Calculated properties

[scalar-relativistic PBE0] two-atom system of uncharged Cr and Pt in free space, head-on impact, CM-frame energies, lowest electronic state obtained (remark: not checked against measurements; lacks spin-orbit coupling, which matters here): distance of closest approach at 1 eV = 1.765 angstrom, distance of closest approach at 3 eV = 1.679 angstrom, distance of closest approach at 10 eV = 1.516 angstrom, distance of closest approach at 30 eV = 1.314 angstrom, distance of closest approach at 100 eV = 1.074 angstrom
[scalar-relativistic LDA] two-atom system of uncharged La and Au in free space, head-on impact, CM-frame energies, lowest electronic state obtained (remark: not checked against measurements): distance of closest approach at 1000 eV = 0.776 angstrom, distance of closest approach at 3000 eV = 0.574 angstrom
[ωB97M-V//r2SCAN+rVV10] clean surface of amorphous InGaZnO4, etch step HF(g) → F (on 1 Ga) + H (on 1 O) (HF splitting its H-F bond, starting over Ga and O), lateral cell area of 1.16 nm² (remark: not checked against measurements; one patch of a glass that a learned potential made): energy of adsorption before the reaction step (negative if bound) = -0.49 eV, reaction energy from the separated reactants to the product = -1.78 eV
[HSE06 hybrid DFT] monoclinic ZrO2 (space group No. 14), rhenium-for-zirconium substitution (Re_{Zr}), spin magnetic moments of 0 and 1 μB in charge states -3 and -4, respectively, metastable in charge state -3 (remark: one charge is never the lowest (negative U)): ε(3-/4-) − Ev = 4.16 eV, Ec − ε(3-/4-) = 1.13 eV
[scalar-relativistic PBE0] two-atom system of uncharged Li and Sr in free space, spin treatment: unrestricted, state: lowest found (remark: unlike r2SCAN's): twice the total spin projection (2S_z) at 1.4 Å = 1, twice the total spin projection (2S_z) at 1.5 Å = 1, twice the total spin projection (2S_z) at 1.6 Å = 1
[rev-vdW-DF2] the reaction TiI4* → TiI3* + I* on Si-terminated C54-TiSi2(111) (remark: this method missed its lab check; the saddle has no imaginary mode on a rigid slab; the saddle is mainly another motion than the bond's breaking): activation energy from the adsorbed reactant = 0.03 eV, transition-state energy relative to the gas-phase reactant = -1.47 eV
[PBE0-D3(BJ)] the gas-phase reaction SiH2(NMe2)2 + HF → SiHF(NMe2)2 + H2: imaginary frequency of the transition state (absolute value) = 833 1/cm, breaking F-H bond length in the transition state = 1.116 angstrom, breaking Si-H bond length in the transition state = 1.684 angstrom, TS H-H distance (new bond) = 1.047 angstrom, forming Si-F bond length in the transition state = 2.006 angstrom
[PBE0-D3(BJ)] gas-phase reaction [Sc(NCO)3]2 → 2 Sc(NCO)3 (remark: not checked against measurements): Δ_dissH(298 K) = 217.1 kJ mol⁻¹, ΔrS(298 K, 1 bar) = 190 J/(mol K)
[RPBE//rev-vdW-DF2] reaction RhF* + H* → Rh* + HF* on Si-terminated MnP-type RhSi(011) (axes b < a < c) (remark: a bond is so stretched that an adsorbate may be little more than its pieces; the saddle is only one stage's, and another may be higher; the barrier may be far too high, as the path may not begin at the reactant's lowest pose; the path may not begin at the reactant's pose; DFT didn't follow the whole path): barrier height from the separately adsorbed reactants = 1.31 eV
[DD-RSH-CAM] YAl3N4 (space group No. 8), nickel interstitial (Ni_{i}), ordered alloy (remark: a lower state may be missing; this method missed its lab check on levels): emission linewidth at room temperature for hole capture by the +1 charge state = 0.65 eV
[transition-state theory on ωB97M-V//r2SCAN+rVV10] methylated a-SiO2 representing SiOCH, with surface densities of 2.8 nm⁻² for Si-CH3 and 1.4 nm⁻² for OH, reaction [C5H15N2Si]* + Ru(tmm)(CO)3 → [C5H15N2Si]Ru(tmm)(CO)2* + CO (Ru(tmm)(CO)3 = tricarbonyl(trimethylenemethane)ruthenium) at a full inhibitor layer of tris(dimethylamino)(methyl)silane (bound by SiMe(NMe2)3 + H* → SiC5H15N2* + C2H7N; 0.7 per nm²), 1.45 nm² supercell, gas pressure 10 Pa (remark: not checked against measurements; an unconfirmed saddle; one patch of a glass that a learned potential made; the slab may have a lower form; with estimated vibrations): log10 of the surface reaction rate constant relative to the adsorbed state, k in s⁻¹, T = 250 °C = -5.3
[transition-state theory on r2SCAN+rVV10] hydrogenated amorphous silicon nitride (a-SiN:H, 20 at.% H, Si44N62H26 supercell), reaction Si-H + H2S → Si-SH + H2 of one molecule with one Si-H bond, one site selected for low final-state energy, d(Si–H) = 1.48 Å, attacked Si with 1 H and 3 N neighbors, leaving H with 1 Si (remark: not checked against measurements; the glass is a bond-switching model; no tunnelling or back reaction): decadic logarithm of the kinetic prefactor in s⁻¹ with the zero-point vibrational term at 900 °C = 12.2
[B3LYP-D4/C-PCM with no outer waters] [Zn(C3H5O3)(H2O)5]⁺(aq), octahedral, singlet, ligand bound by 1 carboxyl O, protonated at alcohol O; ligand, in any protonation state: L-lactate: Zn–O_carboxyl bond distance = 2.057 angstrom, shortest bond distance between zinc and an aqua ligand = 2.125 angstrom, largest Zn–Ow bond distance = 2.154 angstrom
[RPBE] lone Ru adatom on 1.5% biaxially compressed Cu(111) (remark: not checked against measurements): adatom migration barrier for hopping in the most favorable direction = 0.021 eV
[rev-vdW-DF2] Mo/Si-terminated tetragonal MoSi2(110) surface with an adsorbed (CH3)3CN layer, simulation cell of 1.25 nm² in the surface plane (remark: not checked against measurements): coverage-dependent average formation energy per adsorbate, θ = 0.8 nm⁻², relative to CH4, NH3 and H2 in the gas phase = 1.22 eV, coverage-dependent average formation energy per adsorbate, θ = 1.6 nm⁻², relative to CH4, NH3 and H2 in the gas phase = 1.35 eV, coverage-dependent average formation energy per adsorbate, θ = 2.4 nm⁻², relative to CH4, NH3 and H2 in the gas phase = 1.46 eV, coverage-dependent average formation energy per adsorbate, θ = 3.2 nm⁻², relative to CH4, NH3 and H2 in the gas phase = 1.65 eV
[ωB97X-D3(BJ)] gaseous InMe2(acac)⁺, doublet, cation of: (acetylacetonato)dimethylindium: Hirshfeld charge on In = 0.68 e, Hirshfeld charge on each CH3 ligand = -0.09 e, Hirshfeld charge on the acac ligand = 0.49 e, spin population (Hirshfeld) of the indium atom = 0.01, Hirshfeld spin population per CH3 ligand = 0.01, Hirshfeld spin population on the acetylacetonato ligand = 0.98